Compound  Space group  Method  R(450 nm) [%]  R(550 nm) [%]  R(633 nm) [%]  R(650 nm) [%]
In4IrRhSc2  Amm2, #38  DFT (r2SCAN)  55  53  54  54
V4Ge2CN  P-3m1  DFT (r2SCAN)  46  51  54  55